Simulation summary

| Compound | Symmetry | Method | Remark | Theoretical energy gap [eV] |
|---|---|---|---|---|
| Ge₅S₄Se | C2/m | PBE0-1/3 | doubtful: the k-mesh, or the interpolation on it, may be too coarse | 0.81 |